Calculated properties

At the LDA level, C49 TiSi2(001) surface (8.8 Å film) shows a mean nearest-neighbour distance of 2.444 Å, a film thickness measured between the outermost atomic centers of 7.278 Å and a minimum distance between any two atoms of 2.345 Å.
According to PBE, MoCoNiCu(100) surface [I-4m2, #119] (5.4 Å film) has an electron work function of 4.6 eV.
At the RPBE level, CoNiSi4 [P4/mmm] (under -2% of biaxial strain in the (001) plane) shows an electronic DOS in a window of about ±0.4 eV centered on the Fermi energy of 0.185 states/eV per atom.
According to vdW-DF, TiVO4(010) surface [Cmmm, #65] (13.0 Å film) has an electron work function of 5.5 eV.
According to HSEsol, In2AlAs3(11-20) surface [P3m1, #156] (8.5 Å film) has an ionization energy of 5.6 eV.
At the WC level, InGaNSb [P3m1, #156] shows an electronic DOS in a window of about ±0.4 eV centered on the Fermi energy of 0.213 states/eV per atom.
According to PBE+D3(BJ), an In-for-Pb substitution (In_Pb) (4-fold site) in PbZnSSe [P3m1, #156] (1 in 8) has a unit-cell parameter a of 3.900 Å, a lattice parameter c of 15.17 Å, a ⟨dNN⟩ (dopant site, 4-fold coordination) of 2.654 Å and a change in cell volume per atom of -1.089 %.
According to PBE, the (11-20) surface of Cd2HgS2Se [P3m1] (4.3 Å film) has a surface energy σ of 0.2 J m-2.